{"formula": "La1 Sc4 Te6", "sg": "Cmcm, no. 63", "xc": "r2SCAN, with independent particles", "193 nm k value of the film": 1.98, "n_film(193 nm)": 1.70, "layer thickness d (OD = 3, λ = 193 nm) [nm]": 54}
{"formula": "B1 Cr1 O4 Sr1", "sg": "Pnma, no. 62", "xc": "r2SCAN+U with the gap of HSE06, with independent particles", "193 nm k value of the film": 0.27, "n_film(193 nm)": 2.35}
{"formula": "γ2-Mn5Al8", "sg": "R3m", "xc": "r2SCAN, with independent particles", "193 nm k value of the film": 2.61, "n_film(193 nm)": 1.03, "layer thickness d (OD = 3, λ = 193 nm) [nm]": 43}
{"formula": "Os1 Se2 Th3", "sg": "C2/m, no. 12", "xc": "r2SCAN, with independent particles", "193 nm k value of the film": 2.51, "n_film(193 nm)": 1.77}
{"formula": "Bi5 Ca8 Pb1", "sg": "I-4, no. 82", "xc": "r2SCAN+rVV10 with the gap of HSE06, with independent particles", "193 nm k value of the film": 1.89, "n_film(193 nm)": 1.02, "layer thickness d (OD = 3, λ = 193 nm) [nm]": 60}
{"formula": "double perovskite Ca2FeOsO6", "xc": "r2SCAN with the gap of HSE06, with independent particles", "193 nm k value of the film": 0.89, "n_film(193 nm)": 1.60, "layer thickness d (OD = 3, λ = 193 nm) [nm]": 121}
{"formula": "Ag4 Ho3 Sn4", "sg": "Immm, no. 71", "xc": "r2SCAN, with independent particles", "193 nm k value of the film": 1.90, "n_film(193 nm)": 1.11}
{"formula": "Cu3 Ni1", "sg": "Cmmm, no. 65", "xc": "r2SCAN, with independent particles", "193 nm k value of the film": 1.69, "n_film(193 nm)": 1.18, "layer thickness d (OD = 3, λ = 193 nm) [nm]": 66}
{"formula": "Bi1 Ca5 Ge2", "sg": "I4/mcm, no. 140", "xc": "r2SCAN, with independent particles", "193 nm k value of the film": 1.65, "n_film(193 nm)": 1.08}
{"formula": "Ba4 Bi5 Sn2", "sg": "P2/m, no. 10", "xc": "r2SCAN+rVV10, with independent particles", "193 nm k value of the film": 1.76, "n_film(193 nm)": 1.05}
{"formula": "GaGeO3", "sg": "P-31m", "xc": "r2SCAN with the gap of HSE06, with independent particles", "193 nm k value of the film": 0.44, "n_film(193 nm)": 2.16}
{"formula": "Ba1 Cu2 La2 O6", "sg": "I4/mmm, no. 139", "xc": "r2SCAN+U with the gap of HSE06, with independent particles", "193 nm k value of the film": 0.39, "n_film(193 nm)": 2.37}
{"formula": "Al2 Se1 Si1", "sg": "I-42d, no. 122", "xc": "r2SCAN with the gap of HSE06, with independent particles", "193 nm k value of the film": 2.51, "n_film(193 nm)": 1.55}
{"formula": "LiScGe2O6", "sg": "P21/c", "xc": "r2SCAN with the gap of HSE06, with independent particles", "193 nm k value of the film": 0.14, "n_film(193 nm)": 2.27}
{"formula": "Fe5 Ir1", "sg": "Cmmm, no. 65", "xc": "r2SCAN, with independent particles", "193 nm k value of the film": 1.97, "n_film(193 nm)": 1.14, "layer thickness d (OD = 3, λ = 193 nm) [nm]": 57}
{"formula": "spinel tin nitride", "sg": "Fd-3m, no. 227", "xc": "r2SCAN+rVV10 with the gap of HSE06, with independent particles", "193 nm k value of the film": 0.97, "n_film(193 nm)": 2.87}
{"formula": "K3 Se3 Ti1", "sg": "C2/m, no. 12", "xc": "r2SCAN+rVV10 with the gap of HSE06, with independent particles", "193 nm k value of the film": 1.04, "n_film(193 nm)": 1.88}
{"formula": "As4 Rh4 Sm3", "sg": "Immm, no. 71", "xc": "r2SCAN, with independent particles", "193 nm k value of the film": 1.91, "n_film(193 nm)": 1.82}
{"formula": "LiV(PO4)F (lithium vanadium fluorophosphate)", "sg": "P-1, no. 2", "xc": "r2SCAN+U with the gap of HSE06, with independent particles", "193 nm k value of the film": 0.16, "n_film(193 nm)": 1.86}
{"formula": "Al3 Ho1", "sg": "Pm-3m, no. 221", "xc": "r2SCAN, with independent particles", "193 nm k value of the film": 2.44, "n_film(193 nm)": 0.91, "layer thickness d (OD = 3, λ = 193 nm) [nm]": 46}
{"formula": "ThCr2Si2-type YIr2Si2", "xc": "r2SCAN, with independent particles", "193 nm k value of the film": 1.97, "n_film(193 nm)": 2.02}
{"formula": "Ga1 Mg2 Pt1", "sg": "P6_3/mmc, no. 194", "xc": "r2SCAN, with independent particles", "193 nm k value of the film": 1.56, "n_film(193 nm)": 1.18, "layer thickness d (OD = 3, λ = 193 nm) [nm]": 71}
{"formula": "In1 Mg2 N1", "sg": "P6_3/mmc, no. 194", "xc": "r2SCAN, with independent particles", "193 nm k value of the film": 1.33, "n_film(193 nm)": 0.82}
{"formula": "Bi1 Gd1 Sr1", "sg": "I4/mmm, no. 139", "xc": "r2SCAN, with independent particles", "193 nm k value of the film": 1.89, "n_film(193 nm)": 1.17}